With r2SCAN, we obtain for AuSiAs in R3m (-1.5% uniaxial strain along [11-20]) a lattice parameter a of 3.642 angstrom, a c-axis lattice parameter of 17.70 angstrom, a ρ_calc of 7.414 g/cc, a mean nearest-neighbour distance of 2.329 angstrom, a minimum distance from Au to its nearest neighbors of 2.314 angstrom and a distance from Au to its farthest first-shell neighbor of 2.489 angstrom.